Calculated properties

At the r2SCAN+rVV10 level, HfCl4 adsorbed on a full inhibitor layer of acetylacetone (enol) (bound by Hacac → C5H7O2* + ½ H2; 2.4 per nm²) on pristine Pt(111) (1.67 nm² cell) (remark: not checked against measurements) shows an adsorption energy for molecular (undissociated) adsorption, negative if favorable of -1.20 eV.